- Al (No. 225), cleavage along a (111) plane doped with Ga at Al sites, Γ_Ga = 3.63 nm⁻² (1 per 4 primitive 2D cells), cell charge q = 0, cleaved between atomic planes spaced by 2.30 Å: r²SCAN+rVV10 on r²SCAN geometries (remark: the same calculation in r2SCAN missed its lab check) change in relaxed cleavage energy per gallium atom (energy of segregation from the crystal to the cleaved surface, negative means embrittlement) -0.24 eV, relative change in relaxed work of separation with respect to the pure crystal -6.4 %